{"formula": "4H-CSi", "case": "Se replacing C, 4H phase, neutral defect on the C h site", "xc": "r²SCAN + T-matrix", "remark": "not checked against measurements", "phonon frequency at the scattering resonance [THz]": 5.3}
{"formula": "zinc blende GeSi", "case": "Au replacing Si, ordered structure, -1 charge state", "xc": "HSE06 (partly with r²SCAN force constants) + T-matrix", "remark": "not checked against measurements; rough, as its electronic state depends on the k-points; the real, disordered material conducts heat much less well; the force constants are rough", "phonon frequency at the scattering resonance [THz]": 1.4}
{"formula": "Si-I", "case": "In on a lattice site, charge state -1", "xc": "PBEsol (partly with r²SCAN force constants) + T-matrix", "remark": "not checked against measurements", "phonon frequency at the scattering resonance [THz]": 2.2}
{"formula": "C", "sg": "Fd-3m, no. 227", "case": "Cr on a lattice site, neutral charge state, spin magnetic moment 2 μB", "xc": "r²SCAN + T-matrix", "remark": "not checked against measurements; leaves out scattering by the defect's spin or reorientation", "phonon frequency at the scattering resonance [THz]": 7.3}
{"formula": "2H-AlN", "case": "Ta replacing Al, neutral charge state, spin magnetic moment 2 μB", "xc": "r²SCAN + T-matrix", "remark": "not checked against measurements; leaves out scattering by the defect's spin or reorientation", "phonon frequency at the scattering resonance [THz]": 2.7}
{"formula": "zinc-blende BP", "sg": "F-43m", "case": "Ga on B's site, neutral", "xc": "HSE06 (partly with r²SCAN force constants) + T-matrix", "remark": "not checked against measurements", "phonon frequency at the scattering resonance [THz]": 4.7}
{"formula": "zinc blende AlP", "sg": "F-43m, no. 216", "case": "Cl replacing P, charge state +2", "xc": "r²SCAN + T-matrix", "remark": "not checked against measurements; the defect's scattering is probably a little low; a weak resonance can come from the cell's size", "phonon frequency at the scattering resonance [THz]": 2.5}
{"formula": "zinc blende InP", "sg": "F-43m, no. 216", "case": "vacant P lattice site, charge state +1", "xc": "HSE06 (partly with r²SCAN force constants) + T-matrix", "remark": "not checked against measurements; the defect's scattering is probably a little low; a weak resonance can come from the cell's size; a lower structure may have been missed; this charge state may not be the stable one", "phonon frequency at the scattering resonance [THz]": 1.1}